Simulation summary

TiNi₂ (Fd3̄m), ε = +1.6% along [001], all other strain components zero by PET-OMAD-S (machine-learned potential) → energy relative to the unstrained cell 2.536 meV/atom, uniaxial stress, positive in tension 4.160 GPa
InGa4Sb2P3 (Cm) by LDA (remark: doubtful: it includes the strain energy of another functional's geometry) → formation energy -0.21 eV/atom
TiMoSSe3 (P3m1), +0.8% biaxial strain in the (0001) plane by HSE06+D3(BJ) → density of states within about 0.2 eV of the Fermi level 0.163 states/eV per atom, energy relative to the unstrained cell 1.805 meV/atom, mean in-plane stress, positive in tension 1.818 GPa
L11 PdAg (R-3m) by HISS → density of states within about 0.4 eV of the Fermi level 0.290 states/eV per atom
Cu2ZnGeTe4 (I-42m), -4.5% uniaxial strain along [110] by GGA-PBEsol → volume 26.1 Å³/atom
CaSn₂Sb (P4/mmm), biaxially strained by -4.5% in the (001) plane, cell otherwise fixed by GGA-PBEsol (remark: without LO-TO splitting) → highest zone-center phonon 221 cm-1
HfGaAl (P-6m2) by MS1 → theoretical band gap 0.00 eV
BaEuRu₂Ir₂Ge₄ (C222) by r²SCAN → theoretical band gap 0.00 eV
Pb₃Zn₂STe₄ (Cm) by LDA → hole mass (harmonic mean over directions) 0.632 m_e
SrPbO₂ (Pmmn) by DD-r²SCANH → theoretical band gap 2.78 eV
GaIn₃N₃As (P3m1) by PET-OMAD-S (machine-learned potential) → elastic constant C44 19.33 GPa, Poisson's ratio (Hill average) 0.387, longitudinal speed of sound in a polycrystal 4.505 km/s, transverse speed of sound in a polycrystal 1.935 km/s, elastic Debye temperature 253.4 K
ordered Ge₀.₂₅Si₀.₇₅ (P2/m), biaxially strained by -1.5% in the (010) plane, cell otherwise fixed by GGA-PBEsol → lowest optical phonon at the zone centre (negative if imaginary) 65.01 cm⁻¹
BaAg₂HfSeS₃ (P1) by GGA-PBEsol (remark: doubtful) → electron effective mass 0.63 m_e
Cd₃Pt₆CoNi₂ (C2/m) by r²SCAN → density of states within about 0.4 eV of the Fermi level 0.598 states/eV per atom, spin polarisation near the Fermi level -48.03 %, shear modulus (Hill average) 67.30 GPa, Young's modulus (Hill average) 180.2 GPa, largest spin moment on one atom 2.306 μB, Poisson's ratio (Hill average) 0.338
CaRuCu₂ (R3m) by HISS → density of states within about 0.2 eV of the Fermi level 0.331 states/eV per atom, mean Fermi velocity 5.476 10⁵ m/s
Pd₂InF₈ (C2/m), +0.5% [010] uniaxial strain by r²SCAN → volume 13.7 Å³/atom